Calculated properties

According to r2SCAN, rhombohedral Ba<sub>2</sub>AuP (space group R-3m, #166) has an electron effective mass of 0.32 m_e.
At the rVV10 level, GeSSe (space group P-3m1) shows a bulk modulus of 38 GPa.
According to PBEsol, monoclinic Cs<sub>2</sub>KNa<sub>3</sub>F<sub>6</sub> (space group C2, #5) has a lowest optical phonon at the zone centre (negative if imaginary) of 48.92 cm⁻¹, a mean electronic relative permittivity of 2.160 and a long-wavelength refractive index (mean over directions) of 1.470.
According to PET-OMAD-S (machine-learned potential), TiNb2Mo (space group Fm-3m) (remark: without LO-TO splitting) has a highest zone-center phonon of 252 cm-1.
At the LDA level, monoclinic GaAlS<sub>2</sub>Se (space group Cm, #8) shows an electron effective mass of 0.21 m_e.
According to PET-OMAD-S (machine-learned potential), tetragonal MgCdZn<sub>2</sub>S<sub>4</sub> (space group P-42m, #111) (+2% biaxial strain in the (001) plane, other dimensions held) has an energy relative to the unstrained cell of 7.118 meV/atom and a mean in-plane stress, positive in tension of 2.568 GPa.
According to PBEsol, TiCoPtGa (space group I-4m2) (at 2 GPa) has a volume of 13.2 Å³/atom.
According to r2SCAN, orthorhombic Pt<sub>4</sub>AgTiCu<sub>4</sub> (space group Pmmm, #47) has a lowest optical phonon at the zone centre (negative if imaginary) of 43.49 cm⁻¹.